Calculated properties

rhombohedral NaYIn$_{2}$I$_{6}$ in R3 by r2SCAN => electron band mass 1.47 m₀
rhombohedral Ga$_{4}$AlN$_{2}$As$_{3}$ in R3m by HSE06 (remark: doubtful: it includes the strain energy of another functional's geometry) => heat of formation -0.22 eV/atom